Computed values

## cubic Cs2O in Pn-3m
HSE results
calculated bandgap energy: 0.60 eV
lab value: Cs2O (R-3m): band gap = 2.0 eV (approximate)

## monoclinic Ga2Te5 in P21/c
strained cells' levels (r²SCAN, without spin-orbit coupling) results
hole deformation potential: 2.4 eV

## GeOsSe in Pmn21, (011) surface
r²SCAN+rVV10 results
remark: may be polar
specific surface energy: 1.66 J m-2

## NbV3O8 in Immm
r²SCAN+U results
rigidity modulus: 95 GPa
modulus of elasticity: 253 GPa

## rhombohedral Ta7Ti5C8 in R3m
r²SCAN results
V/N: 12.3 Å³/atom

## tetragonal Pd5Ti3 in P4/mmm
r²SCAN results
theoretical density: 9.12 g/cc
ΔE vs. competing phases: -3 meV atom⁻¹
crystal binding energy relative to isolated atoms: 4.94 eV atom⁻¹
N(EF): 0.57 per eV per atom

## Sr(IO3)2 in P21
r²SCAN+rVV10 results
rigidity modulus: 21.5 GPa
modulus of elasticity: 54.8 GPa

## Ta2VWSe6 in P6322
r²SCAN results
theoretical density: 8.83 g/cc
ΔE vs. competing phases: 45 meV atom⁻¹
crystal binding energy relative to isolated atoms: 5.22 eV atom⁻¹

## monoclinic Sc5AsTe5 in C2/m
r²SCAN+rVV10 results
theoretical density: 5.44 g/cc
ΔE vs. competing phases: 44 meV atom⁻¹
crystal binding energy relative to isolated atoms: 4.78 eV atom⁻¹
N(EF): 0.43 per eV per atom

## LiGe2SbTe4 in R3m, temperature: 600, bands: hse06, carriers: holes, doping: 19
AMSET without the carriers' screening of phonons (r²SCAN's bands fitted to HSE06's, with spin-orbit coupling) results
ratio of POP to total scattering rate for holes in the pristine crystal at T = 600 K: 87 %
polar optical phonon scattering rate of holes in the pure crystal at 600 K: 108.4 per ps
electrical conductivity σ computed with AMSET for 10¹⁹ cm⁻³ hole doping at 600 K: 48 S/cm
Seebeck coefficient calculated with AMSET at 600 K and a hole concentration of 10¹⁹ cm⁻³: 351 μV/K

## tetragonal Zn3Se2Cl2 in P-4m2
HSE results
calculated smallest direct gap: 3.20 eV
theoretical density: 3.86 g/cc
ΔE vs. competing phases: 20 meV atom⁻¹

## cubic Nb4AgLi3O12 in Im-3
HSE results
remark: without LO-TO splitting
highest Γ-point phonon frequency: 872 1/cm

## rhombohedral PbPoO3 in R3c
r²SCAN+rVV10 results
theoretical density: 9.62 g/cc
ΔE vs. competing phases: 31 meV atom⁻¹
crystal binding energy relative to isolated atoms: 3.99 eV atom⁻¹

## monoclinic AgCu3P8 in P21/c
GGA-PBEsol results
calculated smallest direct gap: 0.71 eV

## RaPb in Cmcm
r²SCAN results
calculated bandgap energy: 0.00 eV

## orthorhombic MnCaNI in Pmmn
HSE06+D3 results
position of the strongest Raman peak (HSE06): 491 1/cm
dS/dΩ of the strongest Raman line with ω > 50 cm⁻¹ (HSE06): 838.9 10⁻⁹ per cm and steradian
HSE06-calculated total Raman efficiency S_tot for shifts above 50 cm⁻¹ without LO lines: 1915.8 10⁻⁹ per cm and steradian
fraction of the total integrated Raman intensity in the strongest peak (HSE06): 44 %
highest Γ-point phonon frequency without LO–TO splitting (HSE06): 505 1/cm

## tetragonal LaSb9As in P4/nmm
r²SCAN+rVV10, from the optical spectrum results
conduction-electron plasma energy: 7.18 eV

## NiPtO3 in R3c, double counting: following, kelvin: 600
r²SCAN+DMFT at 600 K results
smaller of the magnetic-ion shares of the valence and conduction band edge states in DMFT, taken as 0 when no gap exists or a wide band sets it: 0.00 %

## trigonal GdSbSiO6 in P312
r²SCAN results
remark: the magnetic order is undecided
net magnetic moment μ: 0.78 μ_B/atom

## tetragonal SnIn22ZnO32 in P-42m
r²SCAN+rVV10, from the Fermi surface results
⟨ħω_p⟩: 2.40 eV

## Re3Ru2OsB9 in P-62m
r²SCAN results
theoretical density: 12.17 g/cc
ΔE vs. competing phases: 29 meV atom⁻¹
crystal binding energy relative to isolated atoms: 6.98 eV atom⁻¹
N(EF): 0.30 per eV per atom

## monoclinic Ti8Be6Pb2Sr7O31 in P2
r²SCAN results
formation enthalpy: -3.14 eV atom⁻¹

## tetragonal ordered Mg0.5Cd0.5GeAs2 in I-4
r²SCAN+rVV10 results
rigidity modulus: 30 GPa
modulus of elasticity: 77 GPa

## (111)-oriented cubic GaNi3H surface in Pm-3m, spin-unpolarized
r²SCAN results
specific surface energy: 1.75 J m-2